DFT-LDA predicts that Si2S3 in P-31m has a D(E) averaged from about 0.2 eV below to about 0.2 eV above E_F of 0.364 states/eV per atom.

HSE predicts that Nb4MoSi3C8 in P3m1 (-0.8% isotropic strain within the (0001) plane) has a calculated E_g of 0.0 eV.

r2SCAN+rVV10 gives HfTe5 in Cmcm (lattice fixed to that of CrTe5) a bulk modulus K of 36 GPa.

HSE gives Wadsley–Roth Nb12WO33 (-1% isotropic strain within the (100) plane) a calculated E_g of 3.6 eV.

rMS-RPBEl gives Ti2CrMo in P4/mmm (on the lattice of V2CrMo) a magnetization M of 0.5 μB/atom.

r²SCAN gives CsPbCO3H in P-6m2 (pressurized to 3 GPa) an average volume per atom of 17 Å³/atom.

HSE gives stannite Cu2ZnSiTe4 in I-42m (-3% biaxial strain in the (110) plane) a cell parameter a of 5.976 Å, a cell length c of 11.62 Å, a volumetric mass density of 5.859 g cm⁻³, a mean nearest-neighbor separation of 2.538 Å, a shortest center-to-vertex distance in the Te coordination polyhedron of 2.511 Å and a longest Te bond length in the first coordination shell of 2.688 Å. In the lab, unstrained Cu2ZnSiTe4 (stannite, I-42m) shows a density of 5.77 g/cm³ (300 K, X-ray). In the lab, unstrained Cu2ZnSiTe4 (tetragonal, I-42m) shows a = 5.972 Å.

HSE gives Cu3As2O8 in P-1 ([100] axis strained uniaxially by -2.25%) (remark: not the ground state) a magnetization M of 0.2 μB/atom.

HSE predicts that CoCuAgAl3 in I4/mmm has a D(E) averaged from about 0.4 eV below to about 0.4 eV above E_F of 0.292 states/eV per atom.

r²SCAN predicts that Zr3MoRu2Si3 in Amm2 (remark: doubtful: the average over energy may be far from the value at the Fermi level itself, and can even change the other way) has a D(E) averaged from about 0.2 eV below to about 0.2 eV above E_F of 0.323 states/eV per atom.

HSEsol gives CdCr2VO6 in R3 (uniaxial ε_[11-20] = +3%, ε_⊥ = 0) a largest atomic spin magnetic moment of 2.639 μB.

OFR2 gives SrPdSb in P63/mmc a D(E) averaged from about 0.2 eV below to about 0.2 eV above E_F of 0.880 states/eV per atom.